Simulation summary

A pair made of a substitutional C impurity at the O site and a substitutional Sn impurity at the Hf site in baddeleyite-type HfO2 (on the O site with 3 Hf neighbours at a mean 2.08 Å, net spin 2 μB at charge 0 and 1 μB at charge -1, in a metastable form at charge -1) was studied in DD-r2SCAN (remark: one charge is never the lowest (negative U); the spin is unsure; such values missed their lab check), where its Eem for electron capture at q = 0 (vertical, if radiative) equals 1.80 eV and its vertical photoionization energy for electron emission from charge state -1 equals 3.98 eV. Be on Si's site next to Ti on Si's site in 4H-SiC in P63mc (on the hexagonal site of Si and the quasi-cubic site of Si, net spin 2 μB at charge 0 and 1 μB at charge -1) was studied in HISS (remark: the spin is unsure; such values missed their lab check), where its Eem for electron capture at q = 0 (vertical, if radiative) equals 2.36 eV, its vertical photoionization energy for electron emission from charge state -1 equals 3.56 eV, its vertical emission energy for radiative hole capture at charge state -1 equals 0.12 eV and its vertical excitation energy from the VBM to the defect level, initial charge state 0 equals 1.32 eV. Au on Ti's site in rutile TiO2 in P42/mnm (net spin 1 μB at charge 0 and 0 μB at charge -1, in a metastable form at charge 0 and -1) was studied in DFT-r2SCAN (remark: one charge is never the lowest (negative U); depends on the cell's size; a lower state was found; such energies were too low in their lab check), where its Eem for electron capture at q = 0 (vertical, if radiative) equals 0.46 eV and its vertical photoionization energy for electron emission from charge state -1 equals 1.84 eV. A substitutional Mo impurity at the Ga site in monoclinic Ga2O3 (on the Ga site with 4 O neighbours at a mean 1.84 Å, net spin 0 μB at charge +3 and 1 μB at charge +2, in a metastable form at charge +2) was studied in DD-r2SCAN (remark: such values missed their lab check), where its Eem for electron capture at q = +3 (vertical, if radiative) equals 1.97 eV and its vertical photoionization energy for electron emission from charge state +2 equals 4.59 eV.